Calculated properties

Crystal & Symmetry & System & Method & Remark & Result \\
\hline
amorphous indium gallium oxide with an atomic In:Ga ratio of 1:2 & - & O atom (bonded to 3 Ga; to 1 In and 2 Ga without the defect; 2.97 Å from the defect) at an O vacancy holding one H (charge +1; as H on metal; the missing O was bonded to 3 Ga; nearest metals Ga at 1.7 Å, Ga at 1.9 Å, Ga at 2.2 Å, In at 3.2 Å and Ga at 3.7 Å) & r2SCAN & such values missed their lab check; a learned potential made the glass; includes a lasting rearrangement of the glass & oxygen-17 quadrupolar coupling C_Q 4.58 MHz; η_Q 0.73 \\
Rh(C2H4)2(acac)/O2 thermal ALD process for Rh on Rh(100) & - & doses: 10 Pa for 2 s then 100 Pa for 10 s, with 5 s purges, acac: acetylacetonate & a mean-field microkinetic model on optB88-vdW//rev-vdW-DF2 (worse than guessing on published processes) & this model missed its lab check; the model has no sink for the precursor's carbon, so any that stays limits growth; saturation is unsure, as dense layers rebuild the surface; self-limited growth & net GPC (Rh, 100 °C) 1.6 atoms/nm²; net GPC (Rh, 200 °C) 1.9 atoms/nm²; net GPC (Rh, 300 °C) 1.6 atoms/nm²; net GPC (Rh, 400 °C) 1.5 atoms/nm² \\
4H-SiC & P6_3mc & B–Mg defect pair (B_C–Mg_Si), on the quasi-cubic site of C and the quasi-cubic site of Si, net spin 1 μB at charge +2 and 2 μB at charge +1 & r2SCAN & it has rearranged away from the named sites; one charge is never the lowest (negative U); the same atoms are lower as another defect; this method missed its lab check & double donor level (+2/+1) above E_v 1.13 eV; double donor level (+2/+1) below E_c 1.47 eV \\
Rh interstitial in a-Hf2Si2O5N2 & - & charge 0, mean over cells' lowest sites & r2SCAN & a learned potential made the glass & Bader partial charge of rhodium 0.03 e; net spin moment 1 Bohr magnetons \\
interstitial hydrogen close to the interface of m-ZrO2(001) with amorphous SiO2 & - & 0.7 Å into the amorphous SiO2 from interface 1, bonded to 1 O at charge +1, bonded to 1 Si at charge -1 & HSE06 & one site in one model; a metastable level; this method missed its lab check; includes rebonding & ε_vert(0→-1) − E_VBM(monoclinic ZrO2) 5.29 eV; energy gained by relaxing the defect in charge state -1 from the geometry of charge state 0 3.10 eV; ε_vert(-1→0) − E_VBM(monoclinic ZrO2) 0.27 eV; energy gained by relaxing the defect in charge state 0 from the geometry of charge state -1 1.92 eV; configuration-coordinate difference ΔQ between the 0 and -1 charge states 3.9 amu^½ Å \\
a-InGaZnO4 (6.9 OH/nm²) & - & loss peak (mostly the bend of OH bonded to Hf and In) in the infrared difference spectrum (after less before, reacting groups only, field normal to the surface, 20 cm-1 line width) of the step O-HfCl3* + H2O → O-HfCl2(OH)* + HCl (earlier: HfCl4 binds at O-H and loses Cl as HCl), 1.2 nm² cell & r2SCAN+rVV10 & not checked against measurements; one small patch, and a learned potential made the glass; other bonds also changed, which the equation doesn't show; the product may have lower forms & decrease in IR intensity per cell (single-line equivalent, matched by peak height) 15 km/mol \\
tetragonal TiAlN2 & I4_1/amd & Pd-on-Al substitution, an ordered alloy & optB86b-vdW on r2SCAN geometries & not checked against measurements & solution energy of Pd relative to bulk Pd and bulk Al 4.74 eV \\
aqueous-phase Si–C scission by HF in the Si(CH2SiH3)F2-CH2SiH3 cluster model of SiC or SiCO & - & 3 further explicit waters, etchant at 1 mol/L, associative path & PBE0-D3(BJ)/SMD//B3LYP-D4 & this method missed its lab check & Gibbs energy ΔG of the post-reactive complex relative to the reactants at infinite separation (25 °C) -47.8 kJ mol⁻¹ \\
hexagonal Al3Ir & P6_3/mmc & freestanding nanowire (growth direction [0001], diameter 0.82 nm), 27 atoms per repeat, as Al20Ir7, 300 K, current along the wire & r2SCAN & not checked against measurements; partly reconstructed from the ideal cut & ballistic conductance 2.14 G₀; G_ballistic/A 0.311 ×10¹⁵ S/m²; bulk-normalized ballistic conductance per area 0.935; conductivity relative to bulk at the same constant relaxation time 0.761 \\
2H-WSe2 (P63/mmc) with Br on 2.08% of the Se sites (6.7×10²⁰ cm⁻³) & - & bulk layered crystal, periodic array of neutral dopants, at the undoped r2SCAN+rVV10 lattice, no spin-orbit coupling & LAK on r2SCAN+rVV10 geometries & the same calculation in HSE06 missed its lab check & calculated band-gap change ΔE_g for jellium electron doping of the pure host to the same carrier concentration 0.001 eV \\
HNEtMe adsorbed on Si(111), with one H on each top Si atom & - & coverage 0.87 per nm², intact & RPBE-D3//r2SCAN+rVV10 & not checked against measurements & ΔE_ads (negative means binding) -0.26 eV \\
α-cristobalite SiO2(101) with 4.9 single silanols per nm² & - & reaction O-SiH3* + glycol → O-SiH2(OCH2CH2OH)* + H2 (co-reactant's ligand exchange; following O-H* + SiH3(NiPr2) → O-SiH3* + HNiPr2; the grafted Si is bonded to one O of the surface), 1.63 nm² cell & r2SCAN+rVV10 & this method missed its lab check on barriers; a higher saddle may lie on the way & activation energy E_a measured from the adsorbed state 1.47 eV; ΔE‡ relative to separated reactants 0.38 eV; E(TS) − E(adsorbed products) 1.95 eV \\
wurtzite GaN & P6_3mc & Ir-on-Ga substitution, charge 0, spin 1, about Cs symmetry, nucleus: Ga with 4 N at 1.94 to 1.96 Å, 3.22 Å from the atom with the most spin, mean of 2 alike & PBEsol on HSE06 geometries & - & C_Q(⁶⁹Ga) 5.53 MHz; integrated spin magnetization in the atom's Voronoi volume 0.011 electrons \\
interstitial O at the Σ5 (310)[001] symmetric tilt grain boundary in fcc Cu & - & one O atom per 0.20 nm² of boundary, pulled along its normal at 0 K with the lateral lattice held, 40-site bicrystal 3.6 Å across at its narrowest with boundaries 12 Å apart & r2SCAN & a rearranged structure's, as it gave way in part first, so it may depend much on the loading steps & average lateral stress at the peak of the normal stress, tension taken as positive 9.4 GPa; in-plane shear stress on the boundary at peak normal stress 0.0 GPa \\
TS for the homogeneous vapor-phase exchange of ligands that converts SiH2I2 and In(CH3)3 into SiHI2CH3 and InH(CH3)2 & - & singlet path & ωB97X-D3(BJ) & - & In-H distance (forming bond) 2.01 angstrom; Mayer bond order of the developing indium–hydrogen bond 0.24 \\
rhombohedral perovskite LaAlO3 & - & Ti-on-Al substitution, in its lowest form at each charge & r2SCAN & not checked against measurements & donor level (+1/0) above E_v 3.53 eV \\
reaction Sc(acac)3* → Sc(acac)2* + acac* on Al/Sc-terminated Al3Sc(111) precovered with 3.4 C2H5 per nm² & - & 2.03 nm² cell, acac: acetylacetonate & RPBE//rev-vdW-DF2 & the layer rearranges into a higher form than its reference, and a lower one may exist; DFT didn't follow the whole path; the reactant is unbound in this method, so this means little & intrinsic activation energy of the surface step, from the adsorbed reactant 0.41 eV \\
gaseous Ni(OAc) & - & name: (acetato)nickel & G0W0@ωB97X-D3(BJ)//ωB97X-D3(BJ) & not checked against measurements & ionisation energy of occupied level 13, counted from the highest, degenerate levels grouped 14.1 eV; ionisation energy of occupied level 14, counted from the highest, degenerate levels grouped 15.6 eV; ionisation energy of occupied level 15, counted from the highest, degenerate levels grouped 15.8 eV; ionisation energy of occupied level 16, counted from the highest, degenerate levels grouped 15.9 eV; ionisation energy of occupied level 17, counted from the highest, degenerate levels grouped 17.9 eV; ionisation energy of occupied level 18, counted from the highest, degenerate levels grouped 23.8 eV \\
pristine (110) face of RuAl & - & ordered monolayer of the phosphonic acid C6H7O3P (R-PO(OH)2 → RPO3H* + ½ H2, R = phenyl), 3.19 molecules per nm², 2 per cell & rev-vdW-DF2 & this kind of calculation missed its lab check; r2SCAN+rVV10's magnetism here may be an artefact; such tilts were far too large; a ring has leant over, and binds through its carbons & average inclination of the tails to the substrate normal 70.5 ° \\
amorphous Ga2O3 & - & Ga atom (bonded to 5 O; 3.61 Å from the defect) at an O vacancy holding one H (charge -1; as H on metal; the missing O was bonded to 3 Ga; nearest metals Ga at 1.7 Å, Ga at 1.9 Å, Ga at 2.1 Å, Ga at 3.1 Å and Ga at 3.3 Å) & r2SCAN & such values missed their lab check; a learned potential made the glass; metals trap two of the electrons; includes a lasting rearrangement of the glass & nuclear quadrupole coupling constant C_Q of ⁷¹Ga -14.3 MHz; η_Q 0.10 \\
the reaction Ti(N(CH3)2)3Cp(g) + 1/2 Si2Cl6(g) → TiSi(s) + 4 C2H4(g) + 3 HCN(g) + 1/2 H2(g) + 3 HCl(g) & - & - & CCSD(T) with measured sublimation enthalpies and rev-vdW-DF2's formation energy of the solid & - & reaction enthalpy at 298 K 8.36 eV \\
amorphous indium gallium oxide with an atomic In:Ga ratio of 2:1 & - & O atom (bonded to 3 In and 1 Ga at 1.97 to 2.20 Å), defect-free, quenched sample 8 & LAK on r2SCAN geometries & such values missed their lab check; a learned potential made the glass & oxygen-17 quadrupolar coupling C_Q 2.72 MHz \\
solid Cr(C7H8)(C7H5N) (C7H8 has SMILES Cc1ccccc1, C7H5N has SMILES N#Cc1ccccc1) & - & molecular crystal, space group Pbca, 8 formula units per primitive cell & rev-vdW-DF2 & this method missed its lab check on differences between like compounds & zero-point energy change on sublimation -3.5 kJ mol⁻¹ \\
H_i near the SiO2/Si0.5Ge0.5(001) interface, Si0.5Ge0.5 strained to Si & - & 1.8 Å into the amorphous SiO2 from interface 1, bonded to 1 Si at charge +1, bonded to 1 Si at charge -1 & HSE06 & one site in one model & shortest bond length of the H atom, to Si, charge state +1 1.492 angstrom \\